DFT results

AgPd2Se4 (P2/m) / r2SCAN+rVV10 / net magnetic moment μ 0.00 μB/atom
ScSi₇Zr₁₆ (I422, #97) / r²SCAN / net magnetic moment μ 0.00 μB/atom
Cu₂₃Se₃₂Ta₈Tl (P4̄2m, #111) / r2SCANh / net magnetic moment μ 0.00 μB/atom
Ca₃MnNi₄O₃₂S₈ (C2/m, #12) / r2SCAN+U (remark: the magnetic order is undecided) / net magnetic moment μ 0.02 μB/atom
Ti3Tc2Pd (P4/mmm) / r²SCAN / net magnetic moment μ 0.00 μB/atom
O₁₆Sn₇V (R3̄, #148) / r2SCANh (remark: the magnetic order is undecided) / net magnetic moment μ 0.04 μB/atom
Li4TaO5 (I4/m) / PBEsol / net magnetic moment μ 0.10 μB/atom
HgO₄S (Pmn2₁, #31) / HSE06 / net magnetic moment μ 0.00 μB/atom
Ca₂MoO₄ (Pbca, #61) / r2SCAN+U / net magnetic moment μ 0.00 μB/atom
CuNaS₂ (Pnnm, #58) / r2SCAN+rVV10 / net magnetic moment μ 0.00 μB/atom
Ba₃Dy₂O₆ (I4/mmm, #139) / r²SCAN (remark: 4f moments left out) / net magnetic moment μ 0.00 μB/atom
Ge₃Se₂Te (P3̄m1, #164) / rev-vdW-DF2 / net magnetic moment μ 0.00 μB/atom
As₂Zn (P2₁/c, #14) / r2SCAN+rVV10 / net magnetic moment μ 0.00 μB/atom
Zr48CoSi15 (P1) / r²SCAN (remark: the magnetic order is undecided) / net magnetic moment μ 0.00 μB/atom
CuGeP₃Si (Cm, #8) / r²SCAN / net magnetic moment μ 0.00 μB/atom
DyFeSi (P4/nmm) / r²SCAN (remark: 4f moments left out) / net magnetic moment μ 0.00 μB/atom [experiment: saturation moment per atom = 1.73 μB (PbFCl type)]